amorphous InGaZnO$_4$ with a low mass density of 5.24 g cm⁻³, O atom (bonded to 1 In, 1 Ga and 1 Zn; 3.56 Å from the defect) at an O vacancy (charge 0; the missing O was bonded to 1 Ga and 3 Zn; nearest metals Ga at 1.6 Å, Zn at 1.7 Å, Zn at 2.5 Å, Zn at 2.6 Å and Zn at 3.7 Å); r²SCAN (remark: such values missed their lab check; a learned potential made the glass); NQCC C_Q for ¹⁷O: 4.82 MHz; quadrupole asymmetry parameter η: 0.18